| Crystal | Space group | Case | Theory | Remark | Surface energy per unit area [J/m2] |
|---|---|---|---|---|---|
| MnTe2 (manganese ditelluride) | #205 | (001) facet, t_film = 12.6 Å | BLYP | doubtful: it includes the strain energy of another functional's geometry | -0.20 |
| CsHgTlCl6 | P312 | (11-20) surface, 3.4 Å film | r2SCAN+rVV10 | doubtful: it includes the strain energy of another functional's geometry | 0.14 |
| Y2ScAlO6(010) surface | #14 | t_film = 8.3 Å | HSE06 | - | 1.39 |
| Pd5Zn(10-10) surface | #189 | t_film = 16.3 Å | r2SCAN | - | 1.78 |